{"compound": "Pca2_1 ZrO₂ (110) slab in vacuum (8 cation layers)", "system": "polar axis c, at +3% biaxial strain, bare", "method": "r2SCAN+rVV10", "remark": "the same calculation in HSE06 missed its lab check; the k-mesh can miss a band edge", "average bulk-referenced IP of the two surfaces [eV]": 6.13}
{"compound": "Sc-doped polar orthorhombic HfO₂ (Pca2₁) with Sc on 6.25% of cation sites and charge-compensating vacancies on 1.56% of O sites", "system": "(001) film at -3% biaxial strain, one quasi-random Hf30Sc2O63 cell, single domain, axis 1 the long one and 3 along the polarization as counted from fluorite", "method": "LDA", "remark": "not checked against measurements", "effective piezoelectric coefficient d33,f of a clamped film along the film normal [pm/V]": -1.09}
{"compound": "amorphous HfO2 on amorphous In3GaZn2O8", "system": "Hf atom (bonded to 6 O at 1.99 to 2.25 Å; 2.4 Å from the defect's centre; 0.5 Å into the amorphous HfO2 from the interface) at an O vacancy (charge 0; 1.6 Å into the amorphous In3GaZn2O8 from the interface) in a stack", "method": "PBEsol ΔSCF on HSE06 geometries", "remark": "atoms' shifts narrowly missed their lab check; one small model of the interface; the frozen core made Hf's shifts 21% too large in test molecules", "hafnium 4f binding energy minus its average over the interior of the amorphous HfO₂ lacking the defect [eV]": 0.10, "initial-state contribution to the Hf 4f core-level shift relative to the mean line position inside defect-free amorphous HfO₂ [eV]": 0.40, "final-state shift ΔE_FS(Hf 4f) vs. the mean line inside a-HfO₂ without the defect [eV]": -0.30}
{"compound": "amorphous In-Ga-O with In:Ga = 1:2", "system": "O atom (bonded to 2 In and 1 Ga; 2.19 Å from the defect) at an O vacancy holding one H (charge -1; as H on metal; the missing O was bonded to 4 In; nearest metals In at 2.0 Å, In at 2.1 Å, In at 2.2 Å, In at 2.8 Å and Ga at 3.3 Å)", "method": "LAK on r2SCAN geometries", "remark": "such values missed their lab check; a learned potential made the glass; metals trap two of the electrons, and in HSE06 such forms are almost never as stable as charge +1", "electric quadrupole coupling constant C_Q of the O-17 nucleus [MHz]": 4.88}
{"compound": "GaAs (gallium monoarsenide)", "space_group": "F-43m", "system": "Si substituting for As at the As core of a 90° Shockley partial, Burgers vector 1/6⟨112⟩, line along ⟨110⟩, glide plane (111), core structure: glide set, with the double-period reconstruction, one defect per 16.0 Å of line", "method": "r²SCAN", "remark": "this method missed its lab check in Si; includes the potential of a charged line, which depends on the cell", "defect–dislocation interaction energy at defect charge q = -1, with attraction counted as positive [eV]": 0.89}
{"compound": "oxygen interstitial impurity at the Σ3 (112)[1-10] symmetric tilt grain boundary of CsCl-type NiAl", "system": "one solute atom per 0.80 nm²", "method": "r²SCAN", "remark": "not checked against measurements", "lowest segregation energy relative to an interstitial site in bulk NiAl (negative = favored) [eV]": -1.07}
{"compound": "HBr/Pd(111), clean surface", "system": "coverage 0.95 per nm², reacted: split into Br (on Pd) and H (on Pd), 1 Br-H bond opened", "method": "r2SCAN+rVV10", "QTAIM net charge on the adsorbate's original atoms [e]": -0.37, "ΔΦ [eV]": -0.01}
{"compound": "Q³ α-cristobalite SiO₂(101) surface (4.9 SiOH nm⁻²)", "system": "band of the O-H stretch of weakly hydrogen-bonded OH bonded to Si (the higher in wavenumber of 2 such; one mode per cell) at the reacting site before the step O-MoCl4* + H2O → O-MoCl3(OH)* + HCl (earlier: MoCl5 binds at O-H and loses Cl as HCl), 1.6 nm² cell", "method": "r2SCAN+rVV10", "remark": "such values missed their lab check in r2SCAN+rVV10", "harmonic vibrational frequency [cm⁻¹]": 3696, "harmonic frequency with H replaced by D [cm⁻¹]": 2692}
{"compound": "VSi₂ (vanadium disilicide)", "space_group": "P6₂22", "system": "random distribution of Si on the V sublattice, 12.2 per 100 lattice sites, or 37% of the V sites", "method": "GGA-PBEsol", "remark": "the lattice partly rebuilt itself on relaxing; not fully relaxed", "atomic RMSD from ideal lattice sites [Å]": 0.38, "largest principal strain against the perfect crystal at equal volume (in any cell, uncertain by up to 2 points) [%]": 2.0}
{"compound": "AlN (aluminium nitride)", "system": "Fe interstitial (Feᵢ), charge +1, 3 unpaired electrons, no free-carrier scattering, 1e20 defects/cm³, averaged over directions", "method": "PBEsol (partly with r2SCAN force constants) + T-matrix and Boltzmann transport", "remark": "the same calculation in r2SCAN missed its lab check on dopants that give free carriers; the defect's scattering is probably a little low; leaves out scattering by the defect's spin or reorientation", "κ_lat(200 K) [W m⁻¹ K⁻¹]": 186, "κ_lat(400 K) [W m⁻¹ K⁻¹]": 103, "κ_lat(600 K) [W m⁻¹ K⁻¹]": 73.8}
{"compound": "the aqueous cleavage of the Si-N bond of Si(NHSiH3)2F-NHSiH3 (a cluster model of silicon nitride) by HCl", "system": "3 further explicit waters, etchant at 1 mol/L, its parts already together, associative path", "method": "ωB97M-V/SMD//B3LYP-D4", "remark": "this method missed its lab check; ωB97M-V's Si-N barriers are far below those from measured etch rates", "ΔE‡_elec(gas) contribution to ΔG‡ (25 °C) [kJ/mol]": 45.6, "continuum solvation contribution to ΔG‡ at 25 °C [kJ/mol]": 76.5, "zero-point correction to the Gibbs free energy barrier at 25 °C [kJ/mol]": -24.0, "thermal enthalpy term in the activation free energy at 25 °C [kJ/mol]": 9.1, "−TΔS contribution to ΔG‡ at 25 °C [kJ/mol]": -21.5}
{"compound": "3C-SiC", "space_group": "F-43m", "system": "Mg on C's site, charge +4, Mg relaxed off the site, like an interstitial beside a vacancy", "method": "PBEsol (partly with r2SCAN force constants) + T-matrix", "remark": "not checked against measurements; the defect's scattering is probably a little low; a weak resonance can come from the cell's size; from a small supercell, whose images affect the defect strongly", "resonant frequency of phonon–defect scattering [THz]": 3.9}
{"compound": "CCHCHCCHC on I-precovered Rh(111) (3.0 I/nm²)", "system": "1.01 nm² cell", "method": "optB88-vdW//rev-vdW-DF2", "remark": "the same calculation in rev-vdW-DF2 missed its lab check on clean surfaces", "ΔE_form (ref. CH₄(g) and H₂(g)) [eV]": 6.73, "adsorption energy penalty vs. the clean surface (positive = weaker binding) [eV]": 0.36}
{"compound": "[Ge(C₂H₃O₂)(C₂H₄O₂)(OH)₃] in water", "system": "trigonal bipyramidal, singlet, ligand bound by 2 carboxyl O, protonated at carboxyl O; ligand, in any protonation state: acetate", "method": "B3LYP-D4/C-PCM with no outer waters", "shortest Ge–O(carboxyl) bond length [Å]": 1.890, "d_max(Ge–O_carboxyl) [Å]": 2.146, "shortest distance from Ge to a coordinated hydroxide oxygen [Å]": 1.776, "longest Ge–O(hydroxo) distance [Å]": 1.792}
{"compound": "β-trisilicon tetranitride", "system": "Pd interstitial migration, path: the lowest for long-range travel along one line, charge 0", "method": "HSE", "remark": "not checked against measurements", "lowest eigenvalue of the saddle-point elastic dipole tensor relative to the orientation-averaged ground state (positive for lattice expansion) [eV]": -1.2, "middle principal value of the elastic dipole difference between the transition state and the orientational average of the ground state, positive for expansion [eV]": 0.8, "largest principal value of the saddle-point elastic dipole tensor relative to the orientationally averaged ground-state dipole tensor (positive for lattice expansion) [eV]": 0.8}
{"compound": "InGaZnO₄ (indium gallium zinc oxide)", "space_group": "P2/m", "system": "Zn-Ga pair (ZnGa–GaZn), Ga and Zn ordered in rows, charge +1, spin 1/2, about C1 symmetry, nucleus: Ga with 4 O at 1.86 to 1.90 Å, part of the defect, 4.17 Å from the atom with the most spin", "method": "r2SCAN on HSE06 geometries", "remark": "the isotropic part lacks core polarization; in a test radical the isotropic part was over 25% off the all-electron value", "⁶⁹Ga isotropic hyperfine coupling [MHz]": -2.76, "⁶⁹Ga anisotropic hyperfine parameter b (A∥ = a + 2b) [MHz]": 0.17}
{"compound": "amorphous mixed oxide of indium, gallium and zinc in the atomic proportions 2:1:1", "system": "O atom (bonded to 2 Ga and 1 Zn at 1.88 to 1.95 Å), defect-free, quenched sample 7", "method": "r²SCAN", "remark": "such values missed their lab check; a learned potential made the glass; the sign means little, as η is near 1", "electric quadrupole coupling constant C_Q of the O-17 nucleus [MHz]": -3.13, "EFG asymmetry parameter η": 0.91}
{"compound": "bare α-MoO3(010)", "system": "ligand transfer O* + TiF4 → O-TiF3* + F*, which hands F to a top Mo atom (originally bonded to 6 O), 1.29 nm² cell", "method": "rev-vdW-DF2//r2SCAN+rVV10", "remark": "not checked against measurements; the slab may be too thin", "E_ads before reaction (negative = bound) [eV]": -0.27, "product energy with respect to the separated reactants [eV]": 0.55}
{"compound": "Co substituting for Si at the coincidence interface of B20 CoSi(001) with two sheets of graphene", "system": "one antisite atom per 0.77 nm², matched at 4:15 surface cells, rotated by 15°, graphene strained by 0.8% and -3%", "method": "r2SCAN+rVV10", "remark": "not checked against measurements; an idealized interface, with no sites tried inside the graphene; the host has moments that may be an artifact; the interface was relaxed in a higher electronic state", "surface segregation energy of an antisite defect in bulk CoSi to the CoSi fracture surface, negative if bound [eV]": -0.40}
{"compound": "oxidation of the Ga–As bond in the GaAs cluster model Ga(OH)₂(H₂O)-AsH₂ by H₂O₂ in aqueous solution", "system": "no further explicit waters, etchant at 1 mol/L, multistep oxidation", "method": "ωB97M-V/C-PCM//B3LYP-D4", "remark": "this method missed its lab check; includes the metal's uptake of water; the metal may hold too few waters", "Gibbs free energy of the reactant complex relative to the separated reactants at 25 °C [kJ/mol]": 9.1, "Gibbs energy of the first transition state relative to the separated reactants (Ga-O forms, Ga-O breaks and H transfer, 25 °C) [kJ/mol]": 64.2, "Gibbs energy with respect to the infinitely separated reactants of the intermediate with the bond intact and a new group other than water coordinated to the metal at 25 °C [kJ/mol]": 12.4, "relative Gibbs energy of the post-reaction complex (25 °C, separated reactants as zero) [kJ/mol]": -299.6}
{"compound": "the reaction Ta((CH3)3CN)(N(CH3)2)(NH2)* → Ta((CH3)3CN)(N(CH3)2)* + NH2* on N-terminated ε-TaN(10-11)", "method": "rev-vdW-DF2", "Ta-N bond length in the transition state (breaking bond) [Å]": 3.06, "magnitude of the TS imaginary frequency with the slab atoms held fixed [cm⁻¹]": 139, "net atomic Bader charges summed over the adsorbate in the transition state [e]": 0.03, "ZPE difference between transition state and initial state [eV]": -0.01}
{"compound": "coherent periodic TiO₂/SiO₂ multilayer in the anatase structure with (001)-oriented layers", "system": "2 and 2 cation planes in turn, stress-free, space group P21/m, the ideal anatase cell's axes a ≤ b, single domain at 0 K and fixed strain", "method": "LDA", "remark": "the same calculation in r2SCAN+rVV10 missed its lab check", "secant permittivity along the layer normal between ±1 MV/cm": 10.6, "change in cross-plane polarization from 0 to 1 MV/cm [μC/cm2]": 0.85, "stored energy density at an out-of-plane field of 1 MV/cm [J/cm³]": 0.42}
{"compound": "Si dangling bond with mixed back-bonding (two C, one N) near nitrided-SiO₂-covered 4H-SiC(11-20)", "system": "0.6 Å into the 4H-SiC from interface 2, total charge 0, reaction: Si-H + H2O → Si-OH + H2", "method": "HSE", "remark": "one path at one site in one model; an end point may not be fully relaxed; not checked against measurements", "barrier for the forward reaction [eV]": 0.56, "E_TS − E_FS [eV]": 2.47, "energy of the final state relative to the initial state [eV]": -1.91}
{"compound": "solution-phase reaction HF + Si(OH)(NH₂)₂(NHSiH₃) → SiH₃(NH₂) + SiF(OH)(NH₂)₂ (solvent: water)", "system": "undissociated molecules at 1 mol/L in pure water, no explicit solvent", "method": "PBE0-D3(BJ)/SMD//B3LYP-D4", "remark": "checked against only a few measurements; the continuum hydrates HF too weakly", "ΔG_rxn at 25 °C [kJ/mol]": -78.6}
{"compound": "Si–O bond cleavage in SiF₃-OSi(OH)₂F (a cluster model of SiO₂) by F⁻ in aqueous solution", "system": "3 further explicit waters, etchant at 1 mol/L, associative path", "method": "LC-ωPBE-D3(BJ)/SMD//B3LYP-D4", "remark": "this method missed its lab check; no saddle was found, so a constrained structure stands in for it; in ωB97M-V/SMD it lies below a neighboring minimum, so is no barrier from that side", "Gibbs free energy of the first transition state (Si-F bond formation) relative to the separated reactants at 25 °C [kJ/mol]": 8.6}
{"compound": "gaseous Mo(OMe)3", "system": "name: trimethoxomolybdenum", "method": "binary-encounter-Bethe (BEB) theory on Hartree-Fock orbitals with an ωB97M-V threshold", "remark": "not checked against measurements; Hartree-Fock's electronic state may differ from DFT's", "8 eV total electron ionisation (EI) cross-section [Å²]": 0.0241, "10 eV total electron ionisation (EI) cross-section [Å²]": 0.220, "12 eV total electron ionisation (EI) cross-section [Å²]": 0.572, "15 eV total electron ionisation (EI) cross-section [Å²]": 1.99, "20 eV total electron ionisation (EI) cross-section [Å²]": 5.21, "30 eV total electron ionisation (EI) cross-section [Å²]": 10.6}
{"compound": "Ge(110) with a monolayer of H (one on each outermost Ge atom)", "system": "etch step (*Ge)(*GeH)2GeF + HF(g) + H2O(g) → (*Ge)(*GeH)GeF2 + *GeH2 + H2O(g) (HF breaking the Ge-Ge chain bond, with H2O as the proton's relay), 1.36 nm² cell", "method": "r2SCAN+rVV10", "remark": "its k-points omit Γ, so the gap may be too wide", "position of the slab's lowest empty electronic level after the step and loss of any gaseous product (vacuum level set to zero) [eV]": -3.23}
{"compound": "gas-phase dissociative electron attachment e⁻ + MeN=CH2 → H2CN⁻ + CH3", "system": "parent molecule: N-methylmethanimine", "method": "CCSD(T)//ωB97X-D3(BJ)", "remark": "not checked against measurements", "reaction threshold energy from thermochemistry at 0 K [eV]": 2.55}
{"compound": "ordered Hf₀.₅Zr₀.₅O₂", "space_group": "Pc", "system": "O vacancy (VO), polar orthorhombic phase, Hf and Zr in alternate (001) planes, charge -1, spin 1/2, on the O site with 2 Hf and 2 Zr at a mean 2.19 Å, about C1 symmetry, nucleus: Zr with 6 O at 2.10 to 2.26 Å, 3.33 Å from the atom with the most spin", "method": "r2SCAN on HSE06 geometries", "remark": "not checked against measurements", "C_Q(⁹¹Zr) [MHz]": -36.7}
{"compound": "bare Cu(111) versus amorphous SiO2 with 4.1 OH per nm²", "system": "initial uptake of pentakis(dimethylamido)tantalum after the inhibitor (dimethylamino)trimethylsilane (100 Pa; a full layer wherever it stays), precursor at 10 Pa", "method": "transition-state theory on optB88-vdW//r2SCAN+rVV10 (no better than guessing on published processes)", "remark": "r2SCAN+rVV10 missed its lab check on sticking probabilities; first steps on ideal surfaces, not a film's selectivity; one patch of a glass that a learned potential made; the slab has a lower form; this approach missed its lab check on selectivity; uptake on Cu(111) may be too high; uptake on SiO2 may be too high", "log10 of the uptake selectivity for Cu(111) over SiO₂ (ratio of rates) at 150 °C": 37.5, "log10 of the uptake selectivity for Cu(111) over SiO₂ (ratio of rates) at 250 °C": 31.9}
{"compound": "GaP (gallium monophosphide)", "system": "Al substitutional on Ga (AlGa), neutral, 1e20 defects/cm³", "method": "HSE06 (partly with r2SCAN force constants) + T-matrix and Boltzmann transport", "remark": "the same calculation in r2SCAN missed its lab check", "reduction in lattice thermal conductivity at room temperature [%]": 27, "defect-induced thermal resistivity at room temperature [m K/kW]": 3.2}
{"compound": "gaseous PtO", "system": "name: platinum monoxide", "method": "r2SCAN-D4//ωB97X-D3(BJ)", "first adiabatic ionization energy [eV]": 10.06}